Simulation summary

Calculations on the reaction CHOH* → COH* + H* on Si/Ti-terminated Ti5Si3(0001) with harmonic transition-state theory on optB88-vdW//rev-vdW-DF2 (remark: the same calculation in rev-vdW-DF2 missed its lab check on barriers; the program warned about an electronic state; the saddle is mainly another motion than the bond's breaking) yield a log10 kf(200 °C) in s⁻¹ of 4.4, a log10 kf(300 °C) in s⁻¹ of 5.9, a log10 kf(400 °C) in s⁻¹ of 7.0 and a log10 of the reverse rate coefficient in s⁻¹ per surface site at 300 °C, for unit coverages of the reacting species of -1.9.
Calculations on the isolated neutral N–Te diatomic system (lowest electronic state found, head-on collision, by centre-of-mass energy) with scalar-relativistic LDA (remark: not checked against measurements) yield a minimum internuclear distance at a collision energy of 1000 eV of 0.4543 Å and a minimum internuclear distance at a collision energy of 3000 eV of 0.2902 Å.
With r2SCAN meta-GGA, we obtain for W segregated to the Σ7 (213̄0)[0001] symmetric tilt GB in hexagonal close-packed Ru (substituting for Ru, 1.64 solute atoms per nm²) a min. W-Ru interatomic distance, d_min of 2.60 Å, a Bader charge of the W solute of 0.86 e and an expansion normal to the boundary relative to the clean boundary of 0.02 Å.
With PBE0-D3(BJ)//ωB97X-D3(BJ), we obtain for gaseous MoO2⁻ (quartet, anion of: molybdenum dioxide) (remark: the doublet is spin-contaminated, so the true gap may differ much) an electronic energy of the S = 1/2 state relative to the S = 3/2 state of 0.43 eV.
Calculations on a full inhibitor layer of acetone (bound by acetone → C3H5O* + ½ H2) on clean W(110) surface (1.48 nm² cell, 4.7 molecules per nm²) with r2SCAN+rVV10 (remark: this method missed its lab check on layers' densities and losses) yield a mean reaction energy, ΔE_rxn, per molecule of -1.70 eV and an energy change on re-adsorption of the most loosely bound inhibitor molecule of -0.75 eV.
Calculations on dissociative electron attachment to gas-phase TiF₃(OH) producing TiF₃⁻ and OH with B2GP-PLYP-D3(BJ)//ωB97X-D3(BJ) (remark: not checked against measurements) yield a thermodynamic threshold energy at 0 K of 3.68 eV.
With PBEsol + Boltzmann transport with a constant mean free path, we obtain for Y₅Si₃H in P6₃/mcm, No. 193 (r2SCAN structure) (remark: not checked against measurements; a lower, magnetic state may exist) a transverse orbital magnetoresistance ratio averaged over three axes for field times mean free path of 100 T nm of 2.2 %, a transverse orbital magnetoresistance ratio averaged over three axes for field times mean free path of 1000 T nm of 64 %, a longitudinal orbital magnetoresistance Δρ/ρ at Bℓ = 100 T nm, averaged over three axes of 0.66 % and a longitudinal orbital magnetoresistance Δρ/ρ at Bℓ = 1000 T nm, averaged over three axes of 15 %.
Calculations on the reaction [C5H13O2Si]* + Ru(chd)(CO)3 → [C5H13O2Si]Ru(chd)(CO)2* + CO (Ru(chd)(CO)3 = tricarbonyl(1,3-cyclohexadiene)ruthenium) at a full inhibitor layer of trimethoxy(propyl)silane (bound by Si(nPr)(OMe)3 + H* → SiC5H13O2* + CH4O; 2.8 per nm²) on amorphous SiO2 with 4.1 OH per nm² (1.45 nm² cell, gas at 10 Pa) with transition-state theory on rev-vdW-DF2//r2SCAN+rVV10 (remark: not checked against measurements; an unconfirmed saddle; one patch of a glass that a learned potential made; the slab has a lower form; with estimated vibrations) yield a log10 of the site-normalised net rate (s⁻¹) at 150 °C, parallel reactions not considered of -19.0, a log10 of the site-normalised net rate (s⁻¹) at 250 °C, parallel reactions not considered of -15.4 and a log10 of the site-normalised net rate (s⁻¹) at 350 °C, parallel reactions not considered of -13.0.
Calculations on a T-phase (P42/nmc) ZrO₂ (112) film with 8 layers of metal ions and vacuum on both sides (indexed on a 3.6 × 3.6 × 5.2 Å cell, with 1 × (O replaced by 2 F) on each face per 37 Å² cell) with LDA on r2SCAN+rVV10 geometries (remark: not checked against measurements) yield an energy of the uncleaved crystal above the bulk monoclinic phase (space group P21/c) of 54.7 meV per cation.
With HSE06 ΔSCF on r2SCAN geometries, we obtain for a hydroxyl's O at interstitial H (charge +1) in a-InGaZnO₄ (remark: a learned potential made the glass; some sites aren't minima in HSE06; some sites include a lasting rearrangement of the glass) a dispersion (1 s.d.) of oxygen 1s core-level shifts among 61 sites of 0.42 eV.
With transition-state theory on ωB97M-V//r2SCAN+rVV10, we obtain for butyltrihydroxysilane adsorbed on amorphous Al₂O₃ with 7.2×10¹⁴ OH/cm² (1.11 nm² cell, gas at 10 Pa) (remark: not checked against measurements; one patch of a glass that a learned potential made; the slab has a lower form) a log10 θeq of the intact molecule at 250 °C, neglecting reactions of 0.0.
With B2GP-PLYP-D3(BJ)//ωB97X-D3(BJ), we obtain for the gas-phase dissociative ionization e⁻ + AlCl3(PMe3) → AlCl3⁺ + PMe3 + 2 e⁻ (remark: not checked against measurements) a thermodynamic threshold energy at 0 K of 13.04 eV.
With transition-state theory with Eckart tunneling on PBE0-D3(BJ)//ωB97X-D3(BJ), we obtain for the gas-phase reaction CH3C(O)OH + Si(O)(OSiH3)3 → CH2C(O)OH + Si(OH)(OSiH3)3 (second reactant: a molecular model of a non-bridging oxygen, which is an Si-O radical; surface modeled: silica) (remark: not checked against measurements; overstated, as the saddle lies below the reactants) a log10 of the bimolecular rate constant in cm³/(molecule·s) at 100 °C (high-pressure limit) of -14.4, a log10 of the bimolecular rate constant in cm³/(molecule·s) at 200 °C (high-pressure limit) of -14.9, a log10 of the bimolecular rate constant in cm³/(molecule·s) at 300 °C (high-pressure limit) of -15.1 and a log10 of the bimolecular rate constant in cm³/(molecule·s) at 400 °C (high-pressure limit) of -15.3.
With ωB97M-V//ωB97X-D3(BJ), we obtain for the gas-phase dissociation TiMeCl → TiCl + CH3 (remark: not checked against measurements) a dissociation energy at 0 K of 2.75 eV.
With optB86b-vdW on r2SCAN geometries, we obtain for Co on Ti's site in RuTi in Pm-3m (rich limits set by the pure elements or spontaneous vacancies, ignoring other compounds) (remark: not checked against measurements) a solution energy of Co under Ru-rich conditions, relative to bulk Co of 0.61 eV and a solution energy of Co under Ti-rich conditions, relative to bulk Co of 2.14 eV.
Calculations on a Zn atom (neighbours O at 1.88, 1.97 and 2.01 Å; nearest metal Zn at 2.81 Å; 1.7 Å from the defect) at an O vacancy (charge +1; the missing O was bonded to 1 Ga and 3 Zn; nearest metals Zn at 1.6 Å, Zn at 1.7 Å, Zn at 2.4 Å, Ga at 3.1 Å and Ga at 3.3 Å) in amorphous GaZnO_x (Ga/Zn = 1/1) with LAK on r2SCAN geometries (remark: a learned potential made the glass; this form is never the stable one in HSE06) yield a s contribution to the local spin moment in the PAW sphere of 0.064 electrons, a l = 1 projected spin population in the atom's PAW augmentation sphere of 0.064 electrons and an atomic d spin population ρd within the PAW radius of 0.005 electrons.
Calculations on benzoic acid adsorbed on bare TiN(100) (1.16 nm² cell) with r2SCAN+rVV10 yield a nearest-neighbor distance from the molecule's O to surface Ti of 2.11 Å, a Δd_max(O–C)/d0 upon adsorption of 5 % and a sum of the Bader net atomic charges over the adsorbed molecule of -0.74 e.
Calculations on the isolated neutral Zn–Xe diatomic system (lowest electronic state found) with scalar-relativistic r2SCAN yield a HOMO eigenvalue at an interatomic distance of 3.5 Å of -5.97 eV and a HOMO eigenvalue at an interatomic distance of 3.75 Å of -6.08 eV.
With DFT (PBEsol), we obtain for Os (hcp) bicrystal with a (303̄2) symmetric tilt boundary, rotation axis [12̄10] (remark: the same calculation in r2SCAN missed its lab check) a grain boundary formation energy of 2.168 J/m^2.
Calculations on gaseous RuO2 (name: ruthenium dioxide) with r2SCAN-D4//ωB97X-D3(BJ) yield an ionisation energy (vertical) of 9.78 eV.
Calculations on Bi on Cu's site in Cu2O in Pn-3m with r2SCAN meta-GGA yield a nearest-neighbour Bi–O distance, charge state -1 of 2.37 Å and a displacement of Bi from the lattice site in charge state -1 of 0.49 Å.
Calculations on an adsorbed layer of CHC on Si-terminated Mo₃Si(110) (1.35 nm² cell) with r2SCAN+rVV10//rev-vdW-DF2 (remark: not checked against measurements; the surface itself rearranges; at best metastable in rev-vdW-DF2; a forced packing, past saturation) yield an E_form per adsorbate (mean, 12.6 nm⁻², reference states CH₄(g), H₂(g)) of 3.99 eV and an E_form per adsorbate (mean, 13.3 nm⁻², reference states CH₄(g), H₂(g)) of 4.51 eV.
With ωB97X-D3(BJ), we obtain for gaseous SiF2(NH3)⁺ (doublet, cation of: amminedifluorosilicon) a zero-point vibrational energy of 1.256 eV, a lowest harmonic frequency of 128 cm⁻¹ and a maximum harmonic vibrational wavenumber of 3507 cm⁻¹.
With ωB97X-D3(BJ), we obtain for the transition state for formation of Hf(SiH₃)Cl₃ and SiH₃Cl from HfCl₄ and Si₂H₆ by homogeneous vapor-phase silylation (singlet path) an interatomic distance R(Si-Cl) of the incipient bond of 2.20 Å and a Mayer's bond order for the nascent silicon-chlorine bond of 0.82.